Compound & Space group & System & Theory & Remark & Result \\
\hline
alpha-alumina & R-3c & Ga–Y defect pair (Ga_Al–Y_Al), charge +1, spin 1/2, about C1 symmetry, nucleus: Al with 6 O at 1.83 to 1.95 Å, 1.93 Å from the atom with the most spin & r2SCAN on HSE06 geometries & the isotropic part lacks core polarization & isotropic component of the aluminum-27 hyperfine interaction -15.2 MHz; axial part b of the aluminum-27 hyperfine interaction (A∥ = A_iso + 2b) 0.96 MHz \\
OH⁻-mediated scission of the Si-Si σ bond in SiF3-SiH2CH3 in water (cluster model of carbon-doped silicon) & - & associative pathway, 3 additional explicit waters, etchant concentration 1 mol/L & DLPNO-CCSD(T)/CBS//B3LYP-D4 plus ωB97M-V/SMD solvation & this method missed its lab check; the change with temperature is unreliable & log10(k_Eyring/s⁻¹) per bond at 80 °C with 1 mol/L etchant -1.5 \\
amorphous SiO2 with 4.1 OH per nm² & - & etch step (*O)Si(OH)3 + H2O(g) + H2O(g) → *OH + H2O(g) + Si(OH)4(g) (H2O breaking the last Si-O back bond, with a second H2O as the proton's relay; once the site has reacted with 2 H2O), at the Si that starts bonded to O at 1.62, O at 1.63, O at 1.63 and O at 1.63 Å, whose 1.63 Å bond breaks, 1.45 nm² cell & r2SCAN+rVV10 & one patch of a glass that a learned potential made; one site of one small amorphous model; the saddle may be that of another motion; the surface is metastable, as it has a lower form & ZPE correction to E_a (adsorbed state → TS) 0.02 eV; zero-point correction to the barrier measured from the separated reactants 0.24 eV \\
amorphous 1:1:2 indium-gallium-zinc oxide & - & O atom (neighbours Zn at 1.90 Å (which has 4 O), Zn at 2.02 Å (4 O), In at 2.11 Å (6 O), In at 2.20 Å (6 O)), quenched, defect-free, sample ID 7 & r²SCAN & not checked against measurements; a learned potential made the glass & initial-state ΔBE(O 1s) vs. the O mean in the defect-free film -0.09 eV \\